[r²SCAN linear response] Fe2SrO3Cl2 (Immm, #71): energy width of the spin-wave dispersion from a linear-response (LR) calculation = 114 meV, Weiss constant θ from linear-response Jij = -1011 K, spin-wave velocity (linear response) = 47.8 km/s
[r²SCAN+U] FeMnF6 (P21/c, #14): V/N = 12.9 Å^3/atom